DFT results

OsBeSi (I4mm, no. 107) by HSE06 => atomic volume 11.2 A^3/atom
Ga<sub>3</sub>Ca<sub>2</sub> (Immm, no. 71), cell parameters taken from Ca<sub>2</sub>Al<sub>3</sub> by HSE06 => DOS near E<sub>F</sub> (about ±0.2 eV) 0.464 states/eV per atom